{"formula": "Zr6PdIn", "sg": "Pm-3", "case": "neutral Zr-on-In antisite, 32-atom cell", "xc": "r²SCAN", "near-Fermi-level density of states (DOS, window half-width ≈ 0.4 eV) [states/eV per atom]": 1.110}
{"formula": "MoN4TiV2", "sg": "P3m1", "case": "W incorporated on the Mo sublattice, site fraction 1/4", "xc": "mBEEF", "near-Fermi-level density of states (DOS, window half-width ≈ 0.4 eV) [states/eV per atom]": 0.398}
{"formula": "OSe2VY", "sg": "C2/m", "xc": "r²SCAN", "remark": "doubtful: the average over energy may be far from the value at the Fermi level itself, and can even change the other way", "near-Fermi-level density of states (DOS, window half-width ≈ 0.4 eV) [states/eV per atom]": 0.235}
{"formula": "Au4Ag3Bi", "sg": "Pmma", "case": "neutral Au-on-Ag antisite (site 1 of 3), 32-atom cell", "xc": "AM05", "remark": "doubtful", "near-Fermi-level density of states (DOS, window half-width ≈ 0.4 eV) [states/eV per atom]": 0.275}